- wurtzite indium phosphide (P6_3mc, hexagonal), point defect O_i: r²SCAN+rVV10 single-atom oxygen binding energy in the host 1.37 eV, volume occupied by a single inserted O atom 13.2 Å3, net cell magnetic moment change ΔM for one added O atom 0.00 μ_B
- Cu7Ag (Fm-3m, cubic), point defect O_i: DFT-r2SCAN single-atom oxygen binding energy in the host 0.61 eV, volume occupied by a single inserted O atom 10.2 Å3, net cell magnetic moment change ΔM for one added O atom 0.00 μ_B
- Ti2GeSi3 (Pmmn, orthorhombic), point defect O_i: DFT-r2SCAN single-atom oxygen binding energy in the host 1.05 eV, volume occupied by a single inserted O atom 12.9 Å3, net cell magnetic moment change ΔM for one added O atom 0.00 μ_B
- Ba2Y2O5 (C2/m, monoclinic), point defect O_i: DFT-r2SCAN single-atom oxygen binding energy in the host -0.02 eV, volume occupied by a single inserted O atom 7.3 Å3, net cell magnetic moment change ΔM for one added O atom 0.00 μ_B
- ScTi2Al5 (I4/mmm, tetragonal), point defect O_i: DFT-r2SCAN single-atom oxygen binding energy in the host 3.37 eV, volume occupied by a single inserted O atom 5.7 Å3, net cell magnetic moment change ΔM for one added O atom 1.45 μ_B
- Co7Ni3 (Amm2, orthorhombic), point defect O_i: DFT-r2SCAN single-atom oxygen binding energy in the host 0.38 eV, volume occupied by a single inserted O atom 9.4 Å3, net cell magnetic moment change ΔM for one added O atom 0.86 μ_B
- Y3Zn7Ga4 (C2/m, monoclinic), point defect O_i: DFT-r2SCAN single-atom oxygen binding energy in the host 3.07 eV, volume occupied by a single inserted O atom 8.9 Å3, net cell magnetic moment change ΔM for one added O atom 0.00 μ_B
- Bi2NiMnO6 (C2/c), interstitial O: r²SCAN+U single-atom oxygen binding energy in the host -1.13 eV, volume occupied by a single inserted O atom 11.5 Å3, net cell magnetic moment change ΔM for one added O atom 0.00 μ_B, absolute value of the volume change upon addition of a single oxygen atom 11.51 Å3